DFT results

Calculations on the H-loss channel forming InH⁻ in DEA to gaseous InH2 with PBE0-D3(BJ)//ωB97X-D3(BJ) (remark: not checked against measurements) yield an Eth (thermochemical, 0 K) of 1.05 eV.
Calculations on SiH3(NMe2) adsorbed on bare anatase TiO2(101) (molecularly adsorbed at 0.86 per nm²) with HSE06-D3//r2SCAN+rVV10 (remark: not checked against measurements) yield an energy of adsorption, negative when adsorption is favorable of -1.26 eV.
Calculations on the seventh intermediate in the aqueous cleavage of the Si-N bond of Si(NHSiH3)2F-NHSiH3 (a cluster model of silicon nitride) by water (helped by H2SO4) (3 further explicit waters, etchant at 1 mol/L, its parts already together, associative path; at this point: adduct) with B3LYP-D4/C-PCM yield an interatomic distance r(Si-N) for the bond to the departing group of 1.994 Å, a new Si–O bond length of 1.660 Å and an entering group–reaction centre–leaving group bond angle of 86 °.
Calculations on strontium substituted on the hafnium site at the 180° domain wall on (010) in ferroelectric Pca2_1 Hf0.5Zr0.5O2 (tetragonal pattern unchanged across the wall, polar layers unshifted, cations ordered in alternating planes ⊥ c, charge q = -2, defect position (0, 0, 0) in nonpolar parent-cell coordinates, wall area 53 Å²/defect, non-crossing wall motion (each O stays in its own cation tetrahedron)) with r2SCAN+rVV10 (remark: not checked against measurements) yield an activation energy for motion of an equal area of pristine domain wall of 0.141 eV.